First-principles data

double perovskite lead manganese tungstate (space group Pnma, no. 62) | r2SCAN+U shifted to the HSE06 gap | onset of direct absorption at 1 per μm 3.21 eV | computed onset above band gap 0.14 eV | onset of direct absorption at 10 per μm 3.83 eV | direct absorption at 589 nm 0.00 per μm | efficiency of an ideal solar cell 0.5 μm thick by direct absorption 2.6 %
NaNi2IO6 (space group R3) | r2SCAN+U shifted to the HSE06 gap | onset of direct absorption at 1 per μm 3.96 eV | computed onset above band gap 0.53 eV | onset of direct absorption at 10 per μm 4.27 eV | direct absorption at 589 nm 0.00 per μm | efficiency of an ideal solar cell 0.5 μm thick by direct absorption 0.3 %
PbCdOS (space group P63mc) | r2SCAN shifted to the HSE06 gap | onset of direct absorption at 1 per μm 2.86 eV | computed onset above band gap 0.14 eV | onset of direct absorption at 10 per μm 3.22 eV | direct absorption at 589 nm 0.00 per μm | efficiency of an ideal solar cell 0.5 μm thick by direct absorption 5.8 %
TiO₂ (titanium dioxide) (space group Pnma, no. 62) | r2SCAN shifted to the HSE06 gap | onset of direct absorption at 1 per μm 4.10 eV | computed onset above band gap 0.30 eV | onset of direct absorption at 10 per μm 4.40 eV | direct absorption at 589 nm 0.00 per μm | efficiency of an ideal solar cell 0.5 μm thick by direct absorption 0.0 %
InTa₃O₉ (space group Pnma, no. 62) | r2SCAN shifted to the HSE06 gap | onset of direct absorption at 1 per μm 4.28 eV | computed onset above band gap 0.44 eV | onset of direct absorption at 10 per μm 4.94 eV | direct absorption at 589 nm 0.00 per μm | efficiency of an ideal solar cell 0.5 μm thick by direct absorption 0.0 %
alpha-quartz-type gallium arsenate (space group P3₁21, no. 152) | r2SCAN shifted to the HSE06 gap | onset of direct absorption at 1 per μm 5.83 eV | computed onset above band gap 0.42 eV | onset of direct absorption at 10 per μm 6.17 eV | direct absorption at 589 nm 0.00 per μm | efficiency of an ideal solar cell 0.5 μm thick by direct absorption 0.0 %
KMgBr₂Cl (space group P2₁/m, no. 11) | r2SCAN+rVV10 shifted to the HSE06 gap | onset of direct absorption at 1 per μm 5.65 eV | computed onset above band gap 0.14 eV | onset of direct absorption at 10 per μm 6.45 eV | direct absorption at 589 nm 0.00 per μm | efficiency of an ideal solar cell 0.5 μm thick by direct absorption 0.0 %
C6H8N4O6S2 (space group C2/c) | r2SCAN+rVV10 shifted to the HSE06 gap | onset of direct absorption at 1 per μm 4.96 eV | computed onset above band gap 0.14 eV | onset of direct absorption at 10 per μm 5.49 eV | direct absorption at 589 nm 0.00 per μm | efficiency of an ideal solar cell 0.5 μm thick by direct absorption 0.0 %
Ag₂PbTiF₈ (space group P2/m, no. 10) | r2SCAN shifted to the HSE06 gap | onset of direct absorption at 1 per μm 3.66 eV | computed onset above band gap 0.14 eV | onset of direct absorption at 10 per μm 3.88 eV | direct absorption at 589 nm 0.00 per μm | efficiency of an ideal solar cell 0.5 μm thick by direct absorption 0.6 %
K₆Te₂Se (space group Immm, no. 71) | r2SCAN+rVV10 shifted to the HSE06 gap | onset of direct absorption at 1 per μm 3.07 eV | computed onset above band gap 0.14 eV | onset of direct absorption at 10 per μm 3.74 eV | direct absorption at 589 nm 0.00 per μm | efficiency of an ideal solar cell 0.5 μm thick by direct absorption 4.0 %
Y₃TaO₇ (space group P1, no. 1) | r2SCAN shifted to the HSE06 gap | onset of direct absorption at 1 per μm 5.17 eV | computed onset above band gap 0.06 eV | onset of direct absorption at 10 per μm 5.83 eV | direct absorption at 589 nm 0.00 per μm | efficiency of an ideal solar cell 0.5 μm thick by direct absorption 0.0 %
CsIClF (space group R3m) | r2SCAN+rVV10 shifted to the HSE06 gap | onset of direct absorption at 1 per μm 3.97 eV | computed onset above band gap 0.25 eV | onset of direct absorption at 10 per μm 5.92 eV | direct absorption at 589 nm 0.00 per μm | efficiency of an ideal solar cell 0.5 μm thick by direct absorption 0.0 %
OsC₄O₄Cl₂ (osmium tetracarbonyl dichloride) (space group C2/c, no. 15) | r2SCAN+rVV10 shifted to the HSE06 gap | onset of direct absorption at 1 per μm 4.29 eV | computed onset above band gap 0.07 eV | onset of direct absorption at 10 per μm 4.54 eV | direct absorption at 589 nm 0.00 per μm | efficiency of an ideal solar cell 0.5 μm thick by direct absorption 0.0 %
Rb₃Co₂F₉ (space group C2, no. 5) | r2SCAN+U shifted to the HSE06 gap | onset of direct absorption at 1 per μm 4.27 eV | computed onset above band gap 0.19 eV | onset of direct absorption at 10 per μm 4.91 eV | direct absorption at 589 nm 0.00 per μm | efficiency of an ideal solar cell 0.5 μm thick by direct absorption 0.0 %
KSrLaCl6 (space group P-31c) | r2SCAN+rVV10 shifted to the HSE06 gap | onset of direct absorption at 1 per μm 6.69 eV | computed onset above band gap 0.13 eV | onset of direct absorption at 10 per μm 7.06 eV | direct absorption at 589 nm 0.00 per μm | efficiency of an ideal solar cell 0.5 μm thick by direct absorption 0.0 %
Mn₃Sb₂O₄I₄ (space group Cmce, no. 64) | r2SCAN+U+rVV10 shifted to the HSE06 gap | onset of direct absorption at 1 per μm 3.08 eV | computed onset above band gap 0.15 eV | onset of direct absorption at 10 per μm 3.63 eV | direct absorption at 589 nm 0.00 per μm | efficiency of an ideal solar cell 0.5 μm thick by direct absorption 3.8 %